Crystal; Symmetry; Method; Remark; Mean electron effective mass [m_e]
C26H12Te8; P-1, No. 2; mBEEF; doubtful; 2.19